Computed values

Compound & Symmetry & System & Method & Result & experiment \\
\hline
SiSn & P63mc & at 4 GPa & PET-MAD-S 1.6+D3(BJ) (machine-learned potential) & mean lattice thermal conductivity at 300 K 41.41 W/(m K); lattice thermal conductivity across the c axis at 300 K 39.80 W/(m K); lattice thermal conductivity along the c axis at 300 K 44.63 W/(m K); mean lattice thermal conductivity at 300 K with a single isotope of each element 48.13 W/(m K) & - \\
Sr6ZrO8 & Fm-3m & pressurized to 2 GPa & PET-OMat-S+D3(BJ) (machine-learned potential) & mean lattice thermal conductivity at 300 K 5.972 W/(m K); mean lattice thermal conductivity at 300 K with a single isotope of each element 5.992 W/(m K) & - \\
cubic BAs & F-43m & - & PET-OMat-S (machine-learned potential) & mean lattice thermal conductivity at 300 K 1062 W/(m K); mean lattice thermal conductivity at 300 K with a single isotope of each element 1207 W/(m K) & thermal conductivity = 11.4 W/(cm K) (zincblende) \\
Mg2Si & Fm-3m & - & PET-OMAD-S (machine-learned potential) & mean lattice thermal conductivity at 300 K 10.57 W/(m K); mean lattice thermal conductivity at 300 K with a single isotope of each element 11.16 W/(m K) & thermal conductivity = 7.9 W/(m K) (298 K, lattice part) \\
ordered Cd0.75Zn0.25S & P-43m & pressurized to 1.5 GPa & PET-OMat-S (machine-learned potential) & mean lattice thermal conductivity at 300 K 11.20 W/(m K); mean lattice thermal conductivity at 300 K with a single isotope of each element 11.75 W/(m K) & - \\
Zr2TiHfO8 & C222 & - & PET-OMAD-S (machine-learned potential) & mean lattice thermal conductivity at 300 K 5.536 W/(m K); mean lattice thermal conductivity at 300 K with a single isotope of each element 5.552 W/(m K) & - \\
LiSrN & P42/mmc & - & PET-OMat-S (machine-learned potential) & mean lattice thermal conductivity at 300 K 8.962 W/(m K); lattice thermal conductivity across the c axis at 300 K 10.34 W/(m K); lattice thermal conductivity along the c axis at 300 K 6.209 W/(m K); mean lattice thermal conductivity at 300 K with a single isotope of each element 9.094 W/(m K) & - \\
ordered Mg0.75Zn0.25O & Pmmm & - & DFT-r2SCAN & mean lattice thermal conductivity at 300 K 21.25 W/(m K); mean lattice thermal conductivity at 300 K with a single isotope of each element 22.01 W/(m K) & - \\